First-principles data

GaAl2As3 (I-4m2), at 2 GPa by evGW0@r²SCAN -> calculated band gap 1.6 eV
PbFBr (P4/nmm), on the lattice of PbFCl by HSE06 -> calculated band gap 3.5 eV
TeOF$_2$ (Pca2$_1$) by rVV10 -> calculated band gap 3.0 eV
GaB3N3As (P3m1) by r2SCAN -> calculated band gap 0.0 eV